- atomic H adsorbed on Al-terminated Al3Ti(110) precovered with 3.6 N(CH3)2 per nm², 1.4 nm² cell: rev-vdW-DF2 nearest surface Al distance from adsorbate H 1.77 angstrom, nearest surface Ti distance from adsorbate H 1.86 angstrom